Computed values

glassy LaAlO3, reaction La-O + H2 → La-H + H-O of one molecule with one La-O bond, at a representative 2.5 Å La–O bond, with the attacked La coordinated by 8 O, and the leaving O by 1 Al and 3 La at 92°, 98° and 104° to that bond by transition-state theory on r2SCAN+rVV10 (remark: not checked against measurements; a learned potential made the glass; other bonds change too; may be several orders of magnitude too high; the search is unsure in glasses with a metal; includes the molecule's move from another atom, where it may react more easily; leaves out any barrier to the bond's final parting; no tunnelling or back reaction) => log10 of the rate constant in s⁻¹ from the pre-reaction complex at 25 °C -0.2
reaction Al(N(CH3)2)2(iPr-amd)* → Al(N(CH3)2)(iPr-amd)* + N(CH3)2* on Al/Cu-terminated η2-CuAl(001) (axes b < c < a), iPr-amd: N,N'-diisopropylacetamidinate by harmonic transition-state theory on r2SCAN+rVV10//rev-vdW-DF2 (remark: the same calculation in rev-vdW-DF2 missed its lab check on barriers) => 200 °C forward rate constant, log10(k/s⁻¹) 7.7, 300 °C forward rate constant, log10(k/s⁻¹) 8.6, 400 °C forward rate constant, log10(k/s⁻¹) 9.2, log10 of the reverse rate coefficient in s⁻¹ per surface site at 300 °C, for unit coverages of the reacting species 7.9, log10 of the reactive sticking probability at 300 °C 0.0
clean anatase-TiO2(101) slab, surface Ti atom (bonded to 5 O, and to C of the adsorbate; 0.8 Å below the adsorbate-free surface's top heavy atom) beside intact adsorbed CO, surface coverage 0.86 nm⁻² by r2SCAN ΔSCF on r2SCAN+rVV10 geometries (remark: its calibration, in a metal, may not carry over; less sure for a transition metal in a compound) => binding energy E_b of the titanium 2p3/2 level with respect to the vacuum level of the surface without adsorbates (calibrated to one measured line) 463.38 eV
single Pb atom on Se-deficient freestanding monolayer GaSe, one Se atom removed from the top surface by r2SCAN+rVV10 (remark: not checked against measurements; from below, a trap on the path costs more to leave; assumes that the spin changes freely) => E_a for penetration of the sheet from above, from the landing site 2.75 eV, through-sheet diffusion barrier from below, starting at the landing site 1.29 eV